compound & symmetry & functional & shear modulus [GPa] & Young's modulus [GPa] \\
\hline
TiBa4As4 & P-43n & r2SCAN+rVV10 & 19 & 50 \\